First-principles data

formula, space group, system, theory, result
NbPdSi, Pnma, "Pt substituting for Pd, 1 in 8", r2SCAN+rVV10, electronic DOS in a window of about ±0.4 eV centered on the Fermi energy 0.521 states/eV per atom
Ba8Au2P, C2/m, "(100) surface, 13.2 Å film", r2SCAN, electronic DOS in a window of about ±0.2 eV centered on the Fermi energy 0.882 states/eV per atom
Rh5TiSc2B2, "P4/mbm, tetragonal", -, r2SCAN, electronic DOS in a window of about ±0.4 eV centered on the Fermi energy 0.269 states/eV per atom
ZnSr2Ba, "C2/m, monoclinic", "neutral O_i, 32-atom cell, from the pure elements", PBEsol, E_f -5.07 eV
IrZrAs, "P31m, trigonal", "neutral V_As (next to 6 Ir and 3 Zr), 27-atom cell", r2SCAN, electronic DOS in a window of about ±0.4 eV centered on the Fermi energy 0.423 states/eV per atom
NaLiBe2P2, P-3m1, -, DSH, theoretical widest DOS gap near the Fermi level EF 2.492 eV; theoretical electronic gap between occupied and empty levels 2.492 eV
AlAu3Ba4, "Pmm2, orthorhombic", "neutral Al_Au (site 2 of 3), 32-atom cell, from the pure elements", PBEsol, E_f 1.15 eV
ScTa4Fe5, P4/mmm, -, PBEsol, incompressibility 207 GPa